First-principles data

Formula & Symmetry & Method & Result \\
\hline
F$_2$SeW & Pnnm & r2SCAN+U+rVV10 & D$_{calc}$ 7.50 g/cm^3; E$_{compound}$ − E$_{competing}$ phases 48 meV/atom \\
BiO$_3$Ti & P4$_1$2$_1$2 & r2SCAN+U+rVV10 & D$_{calc}$ 7.50 g/cm^3; E$_{compound}$ − E$_{competing}$ phases 72 meV/atom; D(E$_F$) 0.07 per eV per atom \\